crystal & case & functional & remark & quadrupole coupling C_Q of ²H [MHz] & field-gradient asymmetry η \\
\hline
a-InGaZnO4 (low density, 5.53 g/cc) & H atom (neighbours Ga at 1.62 Å (which has 3 O), Zn at 1.72 Å (3 O); nearest O at 2.67 and 2.68 Å) at an O vacancy holding one H (charge -1; as H on metal; the missing O was bonded to 1 In, 1 Ga and 2 Zn; nearest metals Ga at 1.9 Å, Zn at 2.0 Å, In at 2.2 Å, Zn at 2.7 Å and Ga at 3.5 Å) & HSE06 on r²SCAN geometries & such values missed their lab check, which had only other elements; a learned potential made the glass; it may ionize in a larger cell; metals trap two of the electrons, and in HSE06 such forms are almost never as stable as charge +1 & 0.088 & 0.20 \\